DFT results

Formula	Space group	Functional	Volume [Å³ per atom]
Na2GaF5	Cmcm	r2SCAN	14.3
Ga2HgI8Rb	P-3, no. 147	r2SCAN+rVV10	41.4
NNpOsP	P4/nmm, no. 129	r2SCAN	15.8
CaSn6Sr2	C2/m, no. 12	r2SCAN	31.1
Ba3Se4Y	Cmmm, no. 65	r2SCAN+rVV10	32.1
PtZr3	Cmcm, no. 63	r2SCAN	21.3
CaGe2MnPt	I-4m2, no. 119	r2SCAN	18.4
CaLa2PdO6	P21/c	r2SCAN	13.7
AlCoMnV	P4mm, no. 99	r2SCAN	11.8
HO22P6Ra2V3	P-1, no. 2	r2SCAN+U	13.1
CaTa2O3(PO4)2	C2/c	r2SCAN	13.2
La3MgZn8	R3m, no. 160	r2SCAN	20.1